DFT results

According to rev-vdW-DF2//r2SCAN+rVV10, the removal of one surface atom as SiCl4(g) on mixed H/Cl-terminated Si(110), made from the one-H-per-top-Si-atom surface by replacing 4.8 H per nm² with Cl (1.25 nm² cell) (remark: not checked against measurements; an upper bound) has a removal energy (at the easiest site found, with any ligands taken from the surface) of 5.43 eV.